Simulation summary

B1 MgO, $\mathrm{Zr_{Mg}}$ defect; HSE06 hybrid DFT; FWHM at 300 K of the luminescence from hole capture by a centre of charge +1: 0.78 eV